crystal & space group & system & theory & V/N [A^3/atom] \\
\hline
Co3PdNi4 & C2/m, #12 & - & EAM (force field) & 11.6 \\
Hf2SnS4Se2 & P3m1, #156 & -0.75% (0001) biaxial strain & SevenNet-l3i5+D3(BJ) (machine-learned potential) & 22.7 \\